DFT results

DFT-r2SCAN predicts that a Ge dangling bond (backed by two Si and one Ge) near the interface of SiO2 on relaxed Si0.25Ge0.75(001) (0.9 Å into the Si0.25Ge0.75 from interface 1, total charge 0, reaction: Ge-H + H2O → Ge-OH + H2) (remark: one path at one site in one model; an end point may not be fully relaxed; the products have a lower arrangement; not checked against measurements) has a relative energy of the final state (zero = neutral passivated site alone + H₂O gas) of 0.65 eV.